We ran r2SCAN on the (100) surface of TiRhPtZn (I-4m2) (8.0 Å film) and found that its density of electronic states g(E) within roughly 0.2 eV on either side of the Fermi level is 0.717 states/eV per atom.

We ran r2SCAN on TiTaB3(001) surface (Cmcm) (7.7 Å slab) and found that its density of electronic states g(E) within roughly 0.2 eV on either side of the Fermi level is 0.368 states/eV per atom.

When a sheet of Zr2WTiTe8 (C2/m) (2 layers) is calculated with rVV10, the density of electronic states g(E) within roughly 0.2 eV on either side of the Fermi level is 0.624 states/eV per atom.

When Ta2RuFe3(10-10) surface (P63/mmc) (4.1 Å slab) is calculated with HSE12, the density of electronic states g(E) within roughly 0.2 eV on either side of the Fermi level is 0.340 states/eV per atom, the spin polarization ratio near the Fermi energy is 28.55 % and the largest local spin magnetic moment μ_spin is 3.443 Bohr magnetons.

When Sc3HfC2Sb2(11-20) surface (P3m1) (8.4 Å slab) is calculated with r2SCAN, the density of electronic states g(E) within roughly 0.2 eV on either side of the Fermi level is 0.378 states/eV per atom.

We ran HSE12 on Nb2Te3 (C2/m) and found that its density of electronic states g(E) within roughly 0.2 eV on either side of the Fermi level is 0.314 states/eV per atom.

We ran GAM on the (110) surface of Co2PdAl3 (P4/mmm) (7.9 Å film) and found that its density of electronic states g(E) within roughly 0.2 eV on either side of the Fermi level is 0.551 states/eV per atom, its spin polarization ratio near the Fermi energy is -37.34 % and its largest local spin magnetic moment μ_spin is 1.084 Bohr magnetons.

We ran r²SCAN+SOC on LaO3 (Cmcm) and found that its density of electronic states g(E) within roughly 0.2 eV on either side of the Fermi level is 0.158 states/eV per atom.